Within PBEsol on HSE06 geometries, gallium-site scandium paired with a vacant gallium site (ScGa–VGa) in wurtzite gallium nitride (charge -1, spin 1, about Cs symmetry, nucleus: Ga with 4 N at 1.92 to 1.95 Å, 1.92 Å from the atom with the most spin, mean of 2 alike) is found to have a nuclear quadrupole coupling constant (NQCC) of gallium-69 of 11.4 MHz and a site spin magnetisation (Voronoi-cell integration) of -0.002 electrons.
Gallium-site rhenium (ReGa) in β-gallium oxide [C2/m] (charge +3, spin 1/2, on the Ga site with 6 O at a mean 2.00 Å, about Cs symmetry, nucleus: Ga with 4 O at 1.81 to 1.92 Å, 3.42 Å from the atom with the most spin, mean of 2 alike) was studied in HSE06, where its nuclear quadrupole coupling constant (NQCC) of gallium-69 equals 37.1 MHz, its asymmetry parameter of the electric-field-gradient (EFG) tensor equals 0.13, its site spin magnetisation (Voronoi-cell integration) equals 0.007 electrons, its site-projected net spin of s character (PAW sphere) equals 0.003 electrons, its p-projected spin magnetization within the atom's PAW sphere equals 0.006 electrons and its d-orbital spin population in the atom's PAW sphere equals 0.002 electrons.